HSE06@PBE gives ordered Ga0.5Al0.5As (P3m1) (+1.5% biaxial strain in (0001), no Poisson relaxation) a theoretical band gap of 1.32 eV.
SCAN predicts that Li2NaBi (Fm-3m) has a theoretical band gap of 0.56 eV.
PBE0@PBE predicts that cubic SrZrO3 (Pm-3m) has a theoretical band gap of 5.94 eV.
HSE06@PBE gives AlB5As6 (Amm2) a theoretical band gap of 0.76 eV.